We ran r2SCAN on HSE06 geometries on a Ru substitutional (RuGe) in Ge (at the measured lattice, charge -1, spin 1/2, about C3v symmetry, nucleus: Ge with 4 Ge at 2.44 to 2.45 Å, 10.16 Å from the atom with the most spin, mean of 3 alike) (remark: sensitive to the k-mesh) and found that its net spin on the atom (in its Voronoi cell) is 0.009 electrons.
We ran PW6B95-D3(BJ)//ωB97X-D3(BJ) (ωB97X-V for some structures) on the product complex of the gas-phase oxygen transfer Ru(cymene) + N2O → RuO(cymene) + N2 (triplet; cymene: p-cymene) (remark: not checked against measurements) and found that its enthalpy at 298 K relative to the separated reactants is -299.3 kJ/mol.
When a zero-bias junction of FE HfO2(001) (Pca2_1) with Ti-terminated TiN(111) on both sides (8 cation planes thick, rock-salt TiN strained to fit the film, abrupt single-domain model, polarization counted from cubic fluorite, with 1 O removed for each outermost cation at its top interface, polarized away from the top interface, planes counted from the interface that the polarization points away from) is calculated with r2SCAN+rVV10 (remark: not checked against measurements), the out-of-plane polar cation-anion offset in cation plane 2 is 0.26 Å, the out-of-plane polar cation-anion offset in cation plane 3 is 0.28 Å, the out-of-plane polar cation-anion offset in cation plane 4 is 0.28 Å, the out-of-plane polar cation-anion offset in cation plane 5 is 0.29 Å, the out-of-plane polar cation-anion offset in cation plane 6 is 0.28 Å and the out-of-plane polar cation-anion offset in cation plane 7 is 0.28 Å.
We ran PBEsol on HSE06 geometries on an Ag dopant on a Si site (AgSi) in 4H-SiC (P6_3mc, No. 186) (4H polytype, charge +1, spin 1, on the hexagonal site of Si, about C1 symmetry, nucleus: C with 3 Si at 1.85 to 1.86 Å and 1 Ag at 2.15 Å, with the most spin, mean of 2 alike) and found that its isotropic ¹³C hyperfine coupling a is 15.0 MHz, its axial ¹³C hyperfine coupling b (A∥ = a + 2b) is 15.8 MHz and its net spin on the atom (in its Voronoi cell) is 0.360 electrons.
When the transition state of the gas-phase reaction MoCp2 + Si(OH)2(OSiH3)2 → MoH(OSi(OH)(OSiH3)2)Cp2 (triplet path; second reactant: a molecular model of a geminal silanol; surface modeled: silica) is calculated with ωB97X-D3(BJ), the magnitude of the imaginary frequency is 732 cm-1, the total Hirshfeld charge on the first reactant's atoms is 0.55 e and the net spin population on the first reactant's atoms is 1.87.
When W on C's site at the Lomer edge dislocation in C (Fd-3m) (Burgers vector 1/2⟨110⟩, line along ⟨110⟩, glide plane (001), core structure: 5/7 ring, one defect per 10.1 Å of line) is calculated with r2SCAN (remark: this method missed its lab check in Si; the crystal between the cell's cores is strongly sheared), the binding energy to the dislocation (positive if they attract, Fermi level 0.05 eV above the valence band) is 8.05 eV and the binding energy to the dislocation (positive if they attract, Fermi level 3.5 eV above the valence band) is 9.46 eV.
When an O atom (bonded to 1 Ga and 3 Zn; 3.54 Å from the defect) at an O vacancy holding two H (charge +2; as one H on metal and a hydroxyl; the missing O was bonded to 1 Ga and 3 Zn; nearest metals Ga at 1.7 Å, Zn at 2.3 Å, Zn at 2.8 Å, Zn at 3.0 Å and Zn at 3.4 Å) in amorphous Ga-Zn oxide (Ga:Zn = 1:2) is calculated with LAK on r2SCAN geometries (remark: such values missed their lab check; a learned potential made the glass), the quadrupole coupling C_Q of ¹⁷O is -2.70 MHz.
When rock salt-type GaN:Mg,Mo (6.25% Mg, 2.08% Mo, relative to all cations) (zero stress, one Ga44Mg3MoN48 special quasirandom structure (SQS)) is calculated with r2SCAN+rVV10 (remark: not checked against measurements), the lattice constant a is 4.223 Å.